Calculations on a two-dimensional structure of Hf₄S₄Te₃Se with r2SCAN meta-GGA yield a mixing energy relative to isostructural HfSSe and HfSTe sheets of 0.621 meV per atom.
Calculations on a two-dimensional structure of Hf₂S₂TeSe with r2SCAN meta-GGA yield a mixing energy relative to isostructural HfSSe and HfSTe sheets of 2.113 meV per atom.